When Bi2AlO4F [C2/m, monoclinic] is calculated with SevenNet-0 (machine-learned potential), the lowest optical phonon at the zone centre (negative if imaginary) is 33.28 cm⁻¹.

When CsAuTeSe2 [C2/c, monoclinic] is calculated with DFT (r2SCAN), the formation energy is -0.58 eV/atom.

We ran hybrid DFT (HSE06) on CdHfF6 [Fm-3m, cubic] and found that its calculated band gap is 8.06 eV.

We ran optPBE-vdW on B2 RhAl [Pm-3m] (-2% biaxial strain in the (111) plane) and found that its density of states within about 0.2 eV of the Fermi level is 0.317 states/eV per atom, its mean Fermi velocity is 5.177 10⁵ m/s, its energy relative to the unstrained cell is 12.66 meV/atom and its mean in-plane stress, positive in tension is -7.583 GPa.

We ran DFT (PBEsol) on Sn2Ge3SiN8 [R3m] (-0.75% uniaxial strain along [0001]) and found that its lowest optical phonon at the zone centre (negative if imaginary) is 115.4 cm⁻¹, its mean lattice thermal conductivity at 300 K is 15.93 W/(m K), its lattice thermal conductivity across the c axis at 300 K is 15.11 W/(m K), its lattice thermal conductivity along the c axis at 300 K is 17.56 W/(m K) and its mean lattice thermal conductivity at 300 K with a single isotope of each element is 16.43 W/(m K).

When Li2CdSiTe4 [I-42m, tetragonal] is calculated with hybrid DFT (HSE06), the calculated band gap is 2.12 eV.

When Sc4Zn3CuSn4 [Imm2, orthorhombic] is calculated with hybrid DFT (HSE06), the density of states within about 0.4 eV of the Fermi level is 0.330 states/eV per atom.

When BaGeO [R-3m, rhombohedral] is calculated with DFT (PBEsol) (remark: without LO-TO splitting), the highest zone-center phonon frequency is 327 cm-1.

We ran DFT (r2SCAN) on chalcopyrite AgInS2 and found that its formation energy is -0.58 eV/atom.

When CaCrOS [Cmc21, orthorhombic] is calculated with DFT (PBEsol), the formation energy is -1.69 eV/atom.

We ran PET-OMat-S (machine-learned potential) on ScGe2TaO8 [I-4m2, tetragonal] and found that its elastic constant C44 is 81.22 GPa, its Poisson's ratio (Hill average) is 0.315, its longitudinal speed of sound in a polycrystal is 7.160 km/s, its transverse speed of sound in a polycrystal is 3.720 km/s and its elastic Debye temperature is 549.0 K.

We ran DFT (r2SCAN) on VRuPtAu [Pmmm] (remark: doubtful: two programs disagree under PBEsol) and found that its density is 15.12 g/cm³.

When SrPdF6 [Fm-3m, cubic] is calculated with r²SCAN+SOC, the formation energy is -2.52 eV/atom.

When TiRuAl2 [F-43m, cubic] (-1.2% isotropic strain within the (001) plane) is calculated with TASK, the calculated band gap is 0.86 eV.

When InGaSSe [Pm] is calculated with rVV10, the formation energy is -0.57 eV/atom.

When scheelite-type SrMoO4 [I41/a] is calculated with DFT (r2SCAN), the lowest optical phonon at the zone centre (negative if imaginary) is 96.38 cm⁻¹, the mean electronic relative permittivity is 3.458, the long-wavelength refractive index (mean over directions) is 1.860 and the birefringence (extraordinary less ordinary index) is 0.002. In experiments on it, the refractive index is 1.91 (at 589 nm).

When Cs2Ca2SbBi [P4mm] is calculated with hybrid DFT (HSE06), the lowest optical phonon at the zone centre (negative if imaginary) is 40.57 cm⁻¹.

When B2NP [R3m] (+1.5% biaxial strain in the (0001) plane) is calculated with SevenNet-l3i5 (machine-learned potential), the lowest optical phonon at the zone centre (negative if imaginary) is 177.7 cm⁻¹.

When Ni2Au [Fd-3m, cubic] is calculated with r²SCAN+rVV10, the density of states within about 0.2 eV of the Fermi level is 0.886 states/eV per atom.

We ran r²SCAN+D3(BJ)-ATM on Na3InCl6 [R-3] and found that its mean electron effective mass is 0.71 m_e.

When rock-salt ZrP is calculated with DFT (r2SCAN), the bulk modulus is 142 GPa.

We ran DFT (r2SCAN) on MgCu2SiSe4 [Pmn21, orthorhombic] (uniaxially strained by +1.2% along [010]) and found that its static dielectric constant is 9.0.

We ran EAM (force field) on PtNi2Cu3 [P-6m2, hexagonal] (remark: without LO-TO splitting) and found that its highest zone-center phonon frequency is 280 cm-1.

When Pb3O4 [Pbam, orthorhombic] (uniaxially strained by +4.5% along [010]) is calculated with r²SCAN+rVV10, the energy relative to the unstrained cell is 9.509 meV/atom and the uniaxial stress, positive in tension is 3.898 GPa.